{"formula": "a 3-atom Sn cluster on Mo(110), with half a layer of O in threefold hollows (2×1)", "case": "unreacted with the surface", "xc": "RPBE", "remark": "the same calculation in r2SCAN+rVV10 missed its lab check", "energy of the heaped or upright form relative to the flat-lying form [eV]": 0.52}